Calculated properties

- PbAt₂, nanosheet, two layers, parallel, At over Pb: HSE12 electron affinity 3.70 eV
- GaSe, sheet, two layers, parallel, Se over Se: DFT-LDA electron affinity 4.17 eV
- SiP, sheet: DFT (r2SCAN) electron affinity 4.47 eV
- Te₂As₂S, nanosheet, two layers, parallel, Te over As: rVV10 electron affinity 4.36 eV
- Sb₂SSe₂, nanosheet, two layers, turned 180°, Se over Se: r²SCAN+D3(BJ) electron affinity 4.79 eV
- ZnPbSeTe, nanosheet, two layers, parallel, Se over Zn: r²SCAN+D3(BJ) (remark: doubtful) electron affinity 4.28 eV
- Ag₂BrI, nanosheet, two layers, turned 180°, I over a hollow: r²SCAN+D3(BJ) (remark: doubtful) electron affinity 4.67 eV
- boron monoselenide, nanosheet, two layers, turned 180°, Se over Se: HISS electron affinity 2.61 eV
- Sb₂S₂Te, nanosheet, two layers, turned 180°, S over S: r²SCAN+rVV10 electron affinity 4.85 eV
- MgCaSbI, nanosheet, two layers, parallel, I over Ca: rVV10 electron affinity 3.76 eV
- HfSSe, nanosheet, two layers, parallel, Se over S: DFT (PBEsol) (remark: doubtful) electron affinity 5.20 eV
- Ga₂TeSe, nanosheet, two layers, turned 180°, Se over Te: HSEsol (remark: doubtful) electron affinity 3.58 eV
- silicon disulfide, nanosheet, two layers, turned 180°, S over a deeper S: r²SCAN+D4 electron affinity 4.99 eV
- GaTeSiAs, nanosheet, two layers, turned 180°, Te over Si: rev-vdW-DF2 (remark: doubtful) electron affinity 4.70 eV
- SrH₂S₂, nanosheet, two layers, turned 180°, H over S: rVV10 electron affinity 1.78 eV
- SnAt₂, nanosheet, two layers, turned 180°, At over Sn: hybrid DFT (HSE06) electron affinity 3.77 eV
- cadmium(II) bromide, nanosheet, two layers, parallel, Br over Br: PBEsol+D3 electron affinity 4.27 eV
- ZrSeHI, nanosheet, two layers, turned 180°, Se over I: r²SCAN+D3(BJ) (remark: doubtful) electron affinity 2.64 eV
- NbS₂H, nanosheet: HSE06+D3 electron affinity 3.95 eV
- Te₂Se, nanosheet, two layers, parallel, Te over Se: mTASK (remark: doubtful) electron affinity 4.97 eV
- Po₃Bi₂, nanosheet: rev-vdW-DF2 electron affinity 4.64 eV